Simulation summary

the study of doping limits (r²SCAN+rVV10, against HSE06's band edges) predicts that SnCu₂SeS₂ (space group No. 9) has a p-type doping limit above the valence-band top of -0.51 eV and a n-type doping limit below the conduction-band bottom of -0.34 eV.